wurtzite beryllium monosulfide (P6$_{3}$mc), biaxially strained by -1.5% in the (11-20) plane by DFT (LDA) => calculated smallest valence-to-conduction band gap at the same k-point 4.910 eV
Al$_{3}$In$_{4}$P$_{4}$Sb$_{3}$ (R3m) by DFT-PBEsol => ΔE$_{f}$ -0.18 eV/atom
Nb$_{2}$Si$_{3}$C$_{5}$ (R3m) by OFR2 => volume 11.9 Å3/atom
NiCo$_{4}$ (Immm), biaxially strained by +2.4% in the (100) plane by MS0 => magnetization M 1.57 Bohr magnetons per atom
AlGa$_{2}$PAs$_{2}$ (P3m1), biaxially strained by -0.75% in the (0001) plane by DFT-HSE06 => calculated electronic band gap 1.88 eV
Ti$_{2}$In$_{2}$O$_{7}$ (C2/m) by MACE-MPA-0 (machine-learned potential) => volume 14.2 Å3/atom
In$_{2}$Bi$_{2}$SO$_{5}$ (P1) by DFT-r2SCAN => ΔE$_{f}$ -1.28 eV/atom
In$_{2}$RbClBr$_{2}$ (I4/mmm), same cell size and shape as KIn$_{2}$ClBr$_{2}$ by DFT-HSE06 => softest optical mode frequency at q = 0 (negative if unstable) 17.31 cm^-1
Ni$_{2}$RbCs$_{3}$O$_{4}$ (Amm2) by r2SCAN50 => calculated electronic band gap 7.42 eV
KYSTe (R3m) by LAK => calculated electronic band gap 1.77 eV
MgCd4S2Se3 (R3m) by DFT (LDA) => calculated smallest valence-to-conduction band gap at the same k-point 0.631 eV
RhLaTe (F-43m) by DFT (LDA) => incompressibility 105 GPa
Al$_{2}$GaIn$_{2}$As$_{5}$ (R3m) by HISS => calculated electronic band gap 1.42 eV
AlZr$_{2}$Hf (I4/mmm) by PET-MAD-S 1.6 (machine-learned potential) => elastic stiffness constant C$_{44}$ 45.54 GPa, isotropic Poisson ratio (VRH) 0.320, longitudinal sound velocity v$_{l}$ (polycrystalline) 4.347 km/s, isotropic aggregate V$_{S}$ 2.238 km/s, Debye temperature from elastic constants 270.4 K
HgCd3Te4 (Pmm2) by PET-OMAD-S (machine-learned potential) => ΔE$_{f}$ -0.32 eV/atom
NbRhBa$_{2}$O$_{6}$ (Fm-3m) by DFT-PBEsol => volume 13.0 Å3/atom
W$_{8}$TiTa (P-1) by LAK (remark: doubtful: it includes the strain energy of another functional's geometry) => ΔE$_{f}$ -0.03 eV/atom
CsAuO2 (C2/m) by DFT-PBEsol (remark: doubtful) => ε$_{∞}$ (isotropic average) 4.604, directionally averaged long-wavelength refractive index 2.146
cubic perovskite BaMoO3 (Pm-3m) by HSE12s+SOC => softest optical mode frequency at q = 0 (negative if unstable) 148.8 cm^-1
SnSrP$_{2}$O$_{8}$ (P-3) by DFT-PBEsol => static dielectric constant 17.4
BaIrSiO6 (P312), +2% uniaxial strain along [11-20], other dimensions held by HSE03 => magnetization M 0.33 Bohr magnetons per atom
ScYCS (R3m) by PET-OMat-S (machine-learned potential) (remark: without LO-TO splitting) => maximum zone-center phonon frequency (no LO-TO splitting) 489 cm^-1
Y3Sc2InN6 (Cmmm) by DFT-PBEsol => volume 13.1 Å3/atom
GeC (Ama2) by optPBE-vdW => electronic density of states near the Fermi level (within about 0.4 eV) 0.238 states/eV per atom